Computed values

| formula | system | theory | remark | 0 K dissociation energy [eV] |
|---|---|---|---|---|
| gas-phase dissociation 4-MeOC6H4NH2⁻ (in loosely held pieces) → C6H6NO⁻ (SMILES Nc1ccc([O])cc1) + CH3 | parent molecule: 4-methoxyaniline | ωB97M-V//ωB97X-D3(BJ) | not checked against measurements; the ion is at best metastable | 0.16 |